First-principles data

crystal & space group & system & functional & remark & result \\
\hline
LaCuMgSe3 & P21/m & holes & r2SCAN+SOC & The undoped crystal's own electrons and holes change the coefficient by 10 μV/K or more up to 10¹⁸ per cm³ at 900 K, and the second set's often at heavier doping and lower temperature too. Those values hang on the gap, and on giving electrons and holes the same relaxation time. r2SCAN usually makes a gap too narrow. HSE06 gives these bands a gap of 1.49 eV & Seebeck coefficient at 900 K (doping 1e+18 per cm³) 442 μV/K; Seebeck coefficient at 900 K (doping 1e+19 per cm³) 488 μV/K; Seebeck coefficient at 900 K (doping 1e+20 per cm³) 293 μV/K; Seebeck coefficient at 900 K (doping 1e+21 per cm³) 105 μV/K \\
Zn$_4$B$_6$O$_{12}$S & I$\bar{4}$3m & hole transport & r2SCAN+SOC & The holes are so heavy that they may hop rather than move in bands, which the calculation assumes & Seebeck coefficient at 900 K (doping 1e+18 per cm³) 934 μV/K; Seebeck coefficient at 900 K (doping 1e+19 per cm³) 736 μV/K; Seebeck coefficient at 900 K (doping 1e+20 per cm³) 538 μV/K; Seebeck coefficient at 900 K (doping 1e+21 per cm³) 340 μV/K \\
Li$_8$N$_2$Te & I4$_1$md & electron transport & HSE06+SOC & - & Seebeck coefficient at 900 K (doping 1e+18 per cm³) -719 μV/K; Seebeck coefficient at 900 K (doping 1e+19 per cm³) -521 μV/K; Seebeck coefficient at 900 K (doping 1e+20 per cm³) -324 μV/K; Seebeck coefficient at 900 K (doping 1e+21 per cm³) -136 μV/K \\
ThGeO4 & I41/amd & electrons & HSE06+SOC & - & Seebeck coefficient at 900 K (doping 1e+18 per cm³) -549 μV/K; Seebeck coefficient at 900 K (doping 1e+19 per cm³) -353 μV/K; Seebeck coefficient at 900 K (doping 1e+20 per cm³) -169 μV/K \\
LiGaMo$_2$O$_8$ (lithium gallium molybdenum oxide) & P$\bar{1}$ & hole transport & HSE06+SOC & The holes are so heavy that they may hop rather than move in bands, which the calculation assumes & Seebeck coefficient at 900 K (doping 1e+18 per cm³) 877 μV/K; Seebeck coefficient at 900 K (doping 1e+19 per cm³) 679 μV/K; Seebeck coefficient at 900 K (doping 1e+20 per cm³) 480 μV/K; Seebeck coefficient at 900 K (doping 1e+21 per cm³) 284 μV/K \\
MgBaSiS$_4$ & P2$_1$/m & hole transport & r2SCAN+SOC & - & Seebeck coefficient at 900 K (doping 1e+18 per cm³) 716 μV/K; Seebeck coefficient at 900 K (doping 1e+19 per cm³) 518 μV/K; Seebeck coefficient at 900 K (doping 1e+20 per cm³) 320 μV/K; Seebeck coefficient at 900 K (doping 1e+21 per cm³) 118 μV/K \\
C$_{20}$H$_{12}$FeN$_8$Pt & P$\bar{1}$ & electron transport & HSE06+SOC & The electrons are so heavy that they may hop rather than move in bands, which the calculation assumes & Seebeck coefficient at 900 K (doping 1e+18 per cm³) -740 μV/K; Seebeck coefficient at 900 K (doping 1e+19 per cm³) -542 μV/K; Seebeck coefficient at 900 K (doping 1e+20 per cm³) -342 μV/K; Seebeck coefficient at 900 K (doping 1e+21 per cm³) -128 μV/K \\
HfZr3S8 & R-3m & holes & HSE06+SOC & - & Seebeck coefficient at 900 K (doping 1e+18 per cm³) 726 μV/K; Seebeck coefficient at 900 K (doping 1e+19 per cm³) 528 μV/K; Seebeck coefficient at 900 K (doping 1e+20 per cm³) 330 μV/K; Seebeck coefficient at 900 K (doping 1e+21 per cm³) 145 μV/K \\